## bare W(110) surface, reaction WCl5 → WCl4* + Cl*, 10 Pa gas pressure, 1.13 nm² cell
transition-state theory on rev-vdW-DF2//r²SCAN+rVV10 results
remark: this method missed its lab check on sticking probabilities; a lower, reacted state exists; an upper limit; no saddle was found
log10 of net reaction events per site per second at 150 °C, disregarding competing reactions: 4.1
log10 of net reaction events per site per second at 250 °C, disregarding competing reactions: 4.1
log10 of net reaction events per site per second at 350 °C, disregarding competing reactions: 4.0
log10 of net reaction events per site per second at 450 °C, disregarding competing reactions: 4.0

## gaseous MgFCl, name: chlorofluoromagnesium
r²SCAN-D4//ωB97X-D3(BJ) results
remark: this method's mean absolute error is over its lab check's limit
vertical ionization energy: 11.45 eV